With r²SCAN, we obtain for an O atom (bonded to 1 In, 1 Ga and 1 Zn; 2.88 Å from the defect) at an O vacancy (charge 0; the missing O was bonded to 1 In, 1 Ga and 2 Zn; nearest metals Zn at 1.7 Å, Ga at 1.8 Å, Zn at 2.3 Å, In at 2.4 Å and Zn at 2.9 Å) in a-InGaZnO4 cooled at a rate of 3 × 10¹² K/s (remark: not checked against measurements; a learned potential made the glass; with the core hole its sign may differ) an initial-state O 1s core-level shift (CLS) from the mean O binding energy in the defect-free film of -0.22 eV and a defect-induced initial-state shift in the O 1s binding energy of the same atom of 0.05 eV.

With r²SCAN, we obtain for an O atom (bonded to 4 In; 3.16 Å from the defect) at an O vacancy holding one H (charge +1; as H on metal; the missing O was bonded to 3 In; nearest metals In at 2.0 Å, In at 2.1 Å, In at 2.8 Å, In at 3.3 Å and In at 3.7 Å) in a-InZnO (In:Zn = 2:1) (remark: not checked against measurements; a learned potential made the glass; without the cell's charged background, about 0.2 eV higher per unit of positive charge; with the core hole its sign may differ) an initial-state O 1s core-level shift (CLS) from the mean O binding energy in the defect-free film of 0.39 eV and a defect-induced initial-state shift in the O 1s binding energy of the same atom of 0.12 eV.

With r²SCAN, we obtain for an O atom (bonded to 1 In, 1 Ga and 1 Zn; 2.00 Å from the defect) at interstitial H (charge -1; as a hydroxyl; nearest metals Zn at 2.5 Å, Ga at 2.9 Å, In at 2.9 Å, Ga at 2.9 Å and In at 3.0 Å) in amorphous indium gallium zinc oxide with an atomic ratio of In:Ga:Zn = 3:1:2 (remark: not checked against measurements; a learned potential made the glass; it may ionize in a larger cell; metals trap two of the electrons, and in HSE06 such forms are almost never as stable as charge +1; without the cell's charged background, about 0.2 eV higher per unit of positive charge; with the core hole its sign may differ) an initial-state O 1s core-level shift (CLS) from the mean O binding energy in the defect-free film of -0.09 eV and a defect-induced initial-state shift in the O 1s binding energy of the same atom of 0.34 eV.

Calculations on an O atom (bonded to 3 In and 1 Ga; 2.68 Å from the defect) at interstitial H (charge +1; as a hydroxyl; nearest metals Ga at 2.3 Å, Ga at 2.3 Å, Ga at 2.5 Å, Ga at 2.9 Å and In at 3.2 Å) in amorphous In-Ga oxide (In:Ga = 1:1) with r²SCAN (remark: not checked against measurements; a learned potential made the glass; without the cell's charged background, about 0.2 eV higher per unit of positive charge; with the core hole its sign may differ) yield an initial-state O 1s core-level shift (CLS) from the mean O binding energy in the defect-free film of 0.01 eV and a defect-induced initial-state shift in the O 1s binding energy of the same atom of 0.08 eV.

With r²SCAN, we obtain for an O atom (bonded to 2 In and 1 Ga; 2.62 Å from the defect) at an O vacancy (charge +2; the missing O was bonded to 3 In and 1 Ga; nearest metals In at 2.3 Å, In at 2.3 Å, Ga at 2.5 Å, In at 2.6 Å and In at 3.4 Å) in amorphous In-Ga-Zn oxide (In:Ga:Zn = 5:1:3) (remark: not checked against measurements; a learned potential made the glass; without the cell's charged background, about 0.2 eV higher per unit of positive charge; with the core hole its sign may differ) an initial-state O 1s core-level shift (CLS) from the mean O binding energy in the defect-free film of -0.30 eV and a defect-induced initial-state shift in the O 1s binding energy of the same atom of -0.01 eV.

With r²SCAN, we obtain for an O atom (neighbours Zn at 2.04 Å (which has 3 O), Zn at 2.08 Å (4 O), In at 2.19 Å (6 O), In at 2.22 Å (6 O); 2.57 Å from the defect) at an O vacancy holding one H (charge -1; as H on metal; the missing O was bonded to 2 In and 2 Zn; nearest metals Zn at 1.8 Å, Zn at 1.9 Å, In at 2.1 Å, In at 2.5 Å and Zn at 3.6 Å) in amorphous In-Ga-Zn oxide (In:Ga:Zn = 4:2:3) (remark: not checked against measurements; a learned potential made the glass; it may ionize in a larger cell; metals trap two of the electrons, and in HSE06 such forms are almost never as stable as charge +1; without the cell's charged background, about 0.2 eV higher per unit of positive charge; with the core hole its sign may differ) an initial-state O 1s core-level shift (CLS) from the mean O binding energy in the defect-free film of -0.14 eV and a defect-induced initial-state shift in the O 1s binding energy of the same atom of 0.43 eV.

With r²SCAN, we obtain for an O atom (bonded to 3 In and 1 Zn; 3.74 Å from the defect) at interstitial H (charge +1; as a hydroxyl; nearest metals In at 2.5 Å, Zn at 2.6 Å, In at 2.8 Å, In at 2.8 Å and Zn at 2.8 Å) in amorphous indium gallium zinc oxide with an atomic ratio of In:Ga:Zn = 3:1:1 (remark: not checked against measurements; a learned potential made the glass; includes a lasting rearrangement of the glass; without the cell's charged background, about 0.2 eV higher per unit of positive charge; with the core hole its sign may differ) an initial-state O 1s core-level shift (CLS) from the mean O binding energy in the defect-free film of -0.23 eV and a defect-induced initial-state shift in the O 1s binding energy of the same atom of -0.04 eV.

Calculations on an O atom (bonded to 2 Ga; 3.03 Å from the defect) at an O vacancy holding two H (charge +2; as one H on metal and a hydroxyl; the missing O was bonded to 4 Ga; nearest metals Ga at 1.8 Å, Ga at 2.1 Å, Ga at 2.2 Å, Ga at 2.4 Å and Ga at 3.3 Å) in amorphous Ga2O3 with r²SCAN (remark: not checked against measurements; a learned potential made the glass; without the cell's charged background, about 0.2 eV higher per unit of positive charge; with the core hole its sign may differ) yield an initial-state O 1s core-level shift (CLS) from the mean O binding energy in the defect-free film of -0.53 eV and a defect-induced initial-state shift in the O 1s binding energy of the same atom of -0.06 eV.